First-principles data

quartz (SiO₂) (P3₂21), Al substituting for Si next to a F interstitial (Al_Si–Fᵢ), charge +1, spin 1/2, about C1 symmetry, nucleus: O with 1 Si at 1.62 Å and 1 Al at 1.69 Å, 2.63 Å from the atom with the most spin by hybrid DFT (HSE06) (remark: a lower, rearranged state exists; HSE06, which gave the structure, may spread the hole too far) => local p-channel spin population (PAW-sphere projection) 0.244 electrons
polar orthorhombic HfO₂ (Pca2₁), N substituting for O next to an O vacancy (N_O–V_O), charge 0, spin 1/2, on the O site with 3 Hf at a mean 2.10 Å and the O site with 4 Hf at a mean 2.18 Å, about C1 symmetry, nucleus: O with 3 Hf at 2.06 to 2.15 Å, 2.1 Å from the atom with the most spin by hybrid DFT (HSE06) (remark: the electron may be partly the host's own) => local p-channel spin population (PAW-sphere projection) 0.013 electrons
θ-Al₂O₃, O vacancy (V_O), charge +1, spin 1/2, on the O site with 3 Al at a mean 1.83 Å, about Cs symmetry, nucleus: O with 3 Al at 1.74 to 1.89 Å, 1.74 Å from the atom with the most spin, mean of 2 alike by hybrid DFT (HSE06) (remark: this charge is never the stable one) => local p-channel spin population (PAW-sphere projection) 0.027 electrons